First-principles data

In2Ga2PAs3 (Pmm2, no. 25) by PET-OMAD-S (machine-learned potential) (remark: without LO-TO splitting) -> highest phonon wavenumber at q = 0 (without LO–TO splitting) 320 cm^-1
MnWV4 (F-43m) by PBEsol (remark: without LO-TO splitting) -> highest phonon wavenumber at q = 0 (without LO–TO splitting) 449 cm^-1
CaZn2Ga4 (I4/mmm, no. 139) by PBEsol (remark: without LO-TO splitting) -> highest phonon wavenumber at q = 0 (without LO–TO splitting) 301 cm^-1
Zn4Se3Te (Cm) by PBEsol (remark: without LO-TO splitting) -> highest phonon wavenumber at q = 0 (without LO–TO splitting) 215 cm^-1
Si4Ge3Sn (Cm, no. 8), under biaxial strain of -1% in the (001) plane by PET-OMAD-S (machine-learned potential) (remark: without LO-TO splitting) -> highest phonon wavenumber at q = 0 (without LO–TO splitting) 484 cm^-1
K2NaAuO (P4/mmm, no. 123) by vdW-DF3-opt2 (remark: doubtful; without LO-TO splitting) -> highest phonon wavenumber at q = 0 (without LO–TO splitting) 396 cm^-1
Ag5Cu3 (P4/mmm) by PBEsol (remark: without LO-TO splitting) -> highest phonon wavenumber at q = 0 (without LO–TO splitting) 207 cm^-1
Ga2B2NAs3 (Cm, no. 8) by PBEsol (remark: without LO-TO splitting) -> highest phonon wavenumber at q = 0 (without LO–TO splitting) 701 cm^-1
NiIr7 (Fm-3m) by BEEF-vdW (remark: without LO-TO splitting) -> highest phonon wavenumber at q = 0 (without LO–TO splitting) 203 cm^-1
Ta2MoIr (Fm-3m, no. 225), constrained to the Ta2NbIr lattice by PBEsol (remark: without LO-TO splitting) -> highest phonon wavenumber at q = 0 (without LO–TO splitting) 220 cm^-1
MoCo2 (Cmcm, no. 63), at p = 10 GPa by MACE-MPA-0 (machine-learned potential) (remark: without LO-TO splitting) -> highest phonon wavenumber at q = 0 (without LO–TO splitting) 244 cm^-1
SrAuCuSi2 (I-4m2, no. 119), -0.8% uniaxial deformation along [001] by r2SCAN (remark: without LO-TO splitting) -> highest phonon wavenumber at q = 0 (without LO–TO splitting) 373 cm^-1